Computed values

According to B2GP-PLYP-D3(BJ)//ωB97X-D3(BJ), gaseous RuF4⁺ (doublet, cation of: ruthenium tetrafluoride) (remark: a ground state's spin is unsure) has an E_elec(S = 3/2) − E_elec(S = 1/2) of 0.13 eV.
At the r2SCAN+rVV10 level, the etch step *In + *OH + HF(g) + H2O(g) → *In-F + H2O(g) + H2O(g) (HF turning OH into H2O, with H2O as the proton's relay, with its F going to In) on amorphous InGaZnO4 with 6.9 OH per nm² (1.16 nm² cell) (remark: one patch of a glass that a learned potential made; the surface is metastable, as it has a lower form) shows a ZPE correction to the co-adsorption energy of the two molecules in the pre-reaction state of 0.18 eV and a ZPE correction to the reaction energy (separated reactants → separated products) of 0.00 eV.
At the B3LYP-D4/C-PCM level, the third intermediate in the aqueous cleavage of the Si-O bond of Si(OH)F2-OSiH3 (a cluster model of SiO2) by F⁻ (3 further explicit waters, etchant at 1 mol/L, associative path; at this point: adduct) shows a distance between the central Si and the leaving O of 2.022 angstrom.
At the r2SCAN ΔSCF on r2SCAN+rVV10 geometries level, an F atom (bonded to Si; one of 2 alike) of intact adsorbed SiF4 on bare C54-TiSi2(001) (coverage 0.64 per nm²) (remark: not checked against measurements; the thin slab distorts; the surface is metastable, as it has a lower form; a bond of the surface opens) shows a chemical shift of the fluorine 1s binding energy relative to fluorine bonded to silicon in SiF4 vapour, corrected by adding the work function of the adsorbate-free surface of -4.30 eV, a F 1s BE shift, initial-state part (adsorbate-free surface WF added, reference: F bonded to Si in gas-phase SiF4) of -1.71 eV and a final-state component ΔE_final of the F 1s shift from F bonded to Si in SiF4 gas, after addition of the work function of the surface without adsorbate of -2.59 eV.
According to harmonic transition-state theory on optB88-vdW//rev-vdW-DF2, *Al(CH3)Cl2 → *Al(CH3)Cl + *Cl over Mo(110) (remark: the same calculation in rev-vdW-DF2 missed its lab check on barriers; a pose with a barely broken bond is lower; no saddle, as the path falls straight to the products; a reactant or product has no intact minimum; further bonds break past the saddle) has a log10 of the reverse rate constant in s⁻¹ at 300 °C, per site at unit coverages of 12.8.
At the DFT-r2SCAN level, SnO2:F (P42/mnm, 1.04% of O sites, [F] = 5.7×10²⁰ cm⁻³) (periodically doped with neutral impurities, r2SCAN cell parameters from before doping, excluding SOC) (remark: the same calculation in HSE06 missed its lab check) shows an ε_F − ε_v of 2.641 eV, a blue shift of the absorption edge of 0.983 eV, an electron Drude effective mass of 0.345 mₑ and an intraband plasma frequency of 1.51 eV.
According to rev-vdW-DF2, C2 on the (110) surface of tungsten has a minimum adsorbate–surface C–W distance of 2.06 angstrom and a d_C–C of the adsorbed species of 1.36 angstrom.
At the DFT-r2SCAN level, C(Si)-C(N) in β-silicon nitride (P63/m) (charge +1, C1 symmetry, atom: the defect's C nearest to C, with 1 C, 1 N and 2 Si as neighbours) (remark: the structure may be metastable in r2SCAN) shows an Einstein wavenumber ν̃_E in the stiffest direction with the remaining atoms held fixed of 821 1/cm, an Einstein-oscillator wavenumber ν̃_E for one atom vibrating along its second-stiffest axis in an otherwise rigid lattice of 764 1/cm and a lowest principal Einstein frequency of the atom with the rest of the lattice held fixed of 449 1/cm.